DFT results

monoclinic HfO2 (space group P21/c), vacancy of Hf, net spin 1 μB at charge -1 and 0 μB at charge -2, in a metastable form at charge -2 by HISS (remark: one charge is never the lowest (negative U); one vibration describes it poorly; such values missed their lab check) → electron–phonon coupling strength (Huang–Rhys factor) in charge state -1, from the geometry of charge state -2 86, effective phonon energy at charge -1, -1/-2 configuration coordinate 20 meV, electron–phonon coupling strength (Huang–Rhys factor) in charge state -2, from the geometry of charge state -1 63, effective phonon energy at charge -2, -1/-2 configuration coordinate 30 meV, emission linewidth at 0 K for electron capture by the -1 charge state 0.49 eV